Crystal	Symmetry	System	Theory	Remark	Result
α-cristobalite SiO2(101) with 4.9 single silanols per nm²	-	band of the O-H stretch of weakly hydrogen-bonded OH bonded to Si (the lower in wavenumber of 2 such; 2 modes per cell) at the reacting site before the step O-H* + MoCl5 → O-MoCl4* + HCl, 1.6 nm² cell	DFT-PBEsol	not checked against measurements	per-cell infrared absorption intensity for light polarized normal to the surface 30 km/mol
dangling bond on a Ga atom bonded to three N, with Br added, near the interface of Si3N4 on the polar orientations of GaN	-	0.6 Å into the GaN from interface 1, the Ga face, (0001), of GaN against Si3N4	HISS	one site in one model; a metastable level in HSE06; the glass itself may hold the carrier; a lower structure may be missing; the passivant also bonds to other atoms; the carrier is trapped on other atoms nearby; the same calculation in HSE06 missed its lab check	defect transition level (+1/0) above E_V of GaN 0.98 eV
Ta3N5 with an amorphous structure	-	reaction Ta-N + H2S → Ta-SH + H-N of one molecule with one Ta-N bond, at one 2.06 Å bond picked for a low transition state, with the attacked Ta bonded to 6 N, and the leaving N to 3 Ta at angles of 100° and 144° to the bond	PBE0-D3(BJ) on r2SCAN+rVV10 geometries	a learned potential made the glass	calculated E_LUMO − E_HOMO at Γ for the starting cell without the molecule 3.05 eV
antipolar orthorhombic (Pbca) ZrO2 with Sr on 6.25% of the cation sites and Nb on 12.5% of the cation sites	-	stress-free, one quasi-random Zr26Nb4Sr2O64 cell	r2SCAN+rVV10	-	average QTAIM atomic charge of Nb 2.87 e; average QTAIM atomic charge of Zr 2.69 e; average QTAIM atomic charge of Sr 1.59 e; average QTAIM atomic charge of O -1.32 e
MgO	Fm-3m	B–Ti complex (BMg–TiMg), charge 0, spin 3/2, about C1 symmetry, nucleus: O with 5 Mg at 1.96 to 2.05 Å, 4.81 Å from the atom with the most spin	PBEsol on HSE06 geometries	a state with opposed spins is lower; the ground state is unsure	isotropic hyperfine interaction with the oxygen-17 nucleus -16.3 MHz; anisotropic ¹⁷O hyperfine coupling constant b (A∥ = a + 2b) -1.47 MHz; ¹⁷O C_Q 1.27 MHz; Voronoi atomic spin population ρ 0.041 electrons
4H-SiC	-	P–C complex (P_C–C_i), on the quasi-cubic site of C, net spin 1 μB at charge +2 and 0 μB at charge +1, in a metastable form at charge +1	DFT-HSE06	the pair isn't bound at some charges; other motions may carry the capture; such barriers missed their lab check, and real ones can be far lower	Marcus barrier height for electron trapping at the defect with charge +2 0.95 eV
(100)-oriented Si0.5Ge0.5 with a 2×1 surface whose dimer atoms each carry one Cl	-	etch step (*Si)2SiCl2 + HCl(g) → (*Si)SiCl3 + *SiH (HCl breaking the Si-Si back bond; once the site has reacted with 1 HCl), at the Si that starts bonded to Cl at 2.06, Cl at 2.07, Si at 2.36 and Si at 2.38 Å, whose 2.38 Å bond breaks, 1.22 nm² cell	transition-state theory on r2SCAN+rVV10	this method missed its lab check on barriers; includes the strain of a crowded layer; one random arrangement of the alloy; other bonds change too	common logarithm of the rate in s⁻¹ per empty site for crossing the barrier from the gas at 1 Torr and 25 °C -22.4; common logarithm of the rate in s⁻¹ per empty site for crossing the barrier from the gas at 1 Torr and 250 °C -11.8; common logarithm of the rate in s⁻¹ per empty site for crossing the barrier from the gas at 1 Torr and 600 °C -6.0; log10 of the rate constant in s⁻¹ for passage from the adsorbed state through the TS at 25 °C -17.0; log10 of the rate constant in s⁻¹ for passage from the adsorbed state through the TS at 250 °C -5.4
Si-I	-	Au–Na complex (Au_Si–Na_i), charge -1, spin 1/2, about C1 symmetry, nucleus: Na with 9 Si at 2.52 to 2.78 Å and 1 Au at 2.57 Å, part of the defect, 2.77 Å from the atom with the most spin	r2SCAN on HSE06 geometries	-	²³Na quadrupolar coupling constant C_Q -3.02 MHz; Voronoi atomic spin population ρ 0.014 electrons
C2 dissociation (C2* → 2 C*) on the Al termination of Ni2Al3(10-11)	-	-	r2SCAN+rVV10//rev-vdW-DF2	the same calculation in rev-vdW-DF2 missed its lab check; the saddle has no imaginary mode on a rigid slab; a much lower path may exist	activation energy from the adsorbed reactant 1.98 eV
zinc-blende BN	-	C–vacancy complex (CB–VN), charge +1, spin 1/2, about C3v symmetry, nucleus: B with 4 N at 1.55 to 1.58 Å, 2.46 Å from the atom with the most spin, mean of 3 alike	DD-PBE0 on HSE06 geometries	-	isotropic component of the boron-11 hyperfine interaction 17.2 MHz; dipolar hyperfine coupling T of ¹¹B (A∥ = a_iso + 2T) 2.34 MHz; ¹¹B quadrupolar coupling constant C_Q 0.42 MHz; Voronoi atomic spin population ρ 0.019 electrons
hydroxylated β-Ga2O3(010), with 5.8 terminal OH and 5.8 bridging OH per nm²	-	N atom (in C4H12N2Sn; bonded to 2 C and Sn; one of 2 alike) of the adsorbed product of the step O-H* + O-Sn(NMe2)3* → (O)2Sn(NMe2)2* + HNMe2 (earlier: Sn(NMe2)4 binds at O-H and loses NMe2 as HNMe2), coverage 0.73 per nm²	r2SCAN on r2SCAN+rVV10 geometries	the product may have lower forms	Bader charge on N in the ground state -1.26 e; q_Bader(N) with the core hole (hole charge included) -1.18 e; Bader electron gain ΔN of the adsorbate in response to core ionization (overestimates the transferred charge) 0.19; range of initial-state N 1s core-level shifts among like atoms (max − min) 0.19 eV
Pca2₁ ZrO2 with 6.25% Al on cation sites and 3.12% H on anion sites	-	stress-free, one quasi-random Zr30Al2O62H2 cell, lowest unconstrained path found for polarization reversal in 32 formula units	r2SCAN+rVV10	-	V‡ per cation site 33.73 Å³; calculated band gap (at the transition state) 4.23 eV
elementary step Mo(NH3)P* → Mo(NH3)* + P* on β-Mo2N(001) (Mo/N termination)	-	-	harmonic transition-state theory on r2SCAN+rVV10//rev-vdW-DF2	the same calculation in rev-vdW-DF2 missed its lab check on barriers; an earlier saddle may be higher; no saddle was found on the path	log10 k_f(200 °C) in s⁻¹ 8.8; log10 k_f(300 °C) in s⁻¹ 9.8; log10 k_f(400 °C) in s⁻¹ 10.5; log10 of the reverse rate constant in s⁻¹ at 300 °C, per site at unit coverages 11.0
N dangling bond bonded to two Ga and one Al, close to the interface of Si3N4 on polar Al0.25Ga0.75N faces	-	0.8 Å into the Al0.25Ga0.75N from interface 2, the N face, (000-1), of Al0.25Ga0.75N against Si3N4, total charge 0, reaction: N-H + H′2 → N-H′ + HH′	r2SCAN+rVV10	one path at one site in one model; more than one step, with one saddle converged; not checked against measurements	saddle-point energy measured from the neutral passivated site and a gas-phase H2 molecule at infinite separation 1.77 eV
rutile GeO2	P42/mnm	F on O's site, charge +1	PBEsol (partly with r2SCAN force constants) + T-matrix	not checked against measurements; the defect's scattering is probably a little low; a charged defect's resonance can depend on the cell's size	first (lowest) phonon-scattering resonance frequency, from phase shifts, whether sharp or broad 5.9 THz
a shorted capacitor of polar (Pca21) Hf0.5Zr0.5O2 (001) between Ta-ended TaN(111) electrodes	-	8 cation planes thick, ordered alloy, rock-salt TaN strained to fit the film, abrupt single-domain model, polarization counted from cubic fluorite, with 1/2 N added for each outermost cation at its top interface, polarized toward the top interface, at the interface that the polarization points toward	r2SCAN+rVV10	not checked against measurements; an electrode reconstructed; the film became distorted at an interface; the film reconstructed here	areal density of contacts between nitrogen in the film and tantalum in the electrode 11.4 per nm²; minimum d(N–Ta) across the interface (film N, electrode Ta) 2.09 Å; mean separation of film N and electrode Ta atoms in contact across the interface 2.21 Å; areal density of contacts between oxygen in the film and tantalum in the electrode 22.7 per nm²; minimum d(O–Ta) across the interface (film O, electrode Ta) 2.11 Å; mean separation of film O and electrode Ta atoms in contact across the interface 2.17 Å